DFT results

- (001) monoclinic Y₂ZnO₄ surface in C2/m, terminated by O over Y: r2SCAN surface energy per unit area 0.85 J m-2
- (100) orthorhombic CrNiB₃ surface in Cmcm, terminated by CrNiB₃ over CrNiB₃: r2SCAN surface energy per unit area 2.82 J m-2
- (0001) hexagonal InTaS₂ surface in P-6m2, terminated by half a layer of In over S: r2SCAN surface energy per unit area 0.29 J m-2
- (010) orthorhombic Ag₂HgSnSe₂S₂ surface in Fmm2, terminated by half a layer of Ag₂Se₂ over HgSnS₂: r2SCAN+rVV10 surface energy per unit area 0.50 J m-2
- (100) tetragonal LaPt₂ZnSi surface in P4/nmm, terminated by LaPt₂ZnSi over LaPt₂ZnSi: r2SCAN surface energy per unit area 1.13 J m-2
- (110) tetragonal CuHg₂AlS₄ surface in I-4, terminated by half a layer of CuHg over S: r2SCAN surface energy per unit area 0.54 J m-2
- Ru2Sn3 in P-4c2, (001) surface, ending in half a plane of Ru over 2 Sn: r2SCAN surface energy per unit area 1.60 J m-2
- (10-10) hexagonal Gd₂CBr surface in P6₃/mmc, terminated by Br (out of Gd₂Br) over 2 Gd (out of Gd₂Br) and 2 C: r2SCAN surface energy per unit area 1.02 J m-2
- (100) cubic Laves phase uranium dialuminide surface, terminated by half a layer of U over 2 Al: r2SCAN surface energy per unit area 1.54 J m-2
- (100) orthorhombic TbCo₂In surface in Pmma, terminated by half a layer of Co over TbCoIn: r2SCAN surface energy per unit area 1.47 J m-2
- (110) orthorhombic CoAl₆ surface in Cmcm, terminated by Al over 2 Al: r2SCAN surface energy per unit area 1.08 J m-2
- (010) monoclinic Ca₈Ga₂Al surface in C2/m, terminated by Ca₈Ga₂Al over Ca₈Ga₂Al: r2SCAN surface energy per unit area 0.68 J m-2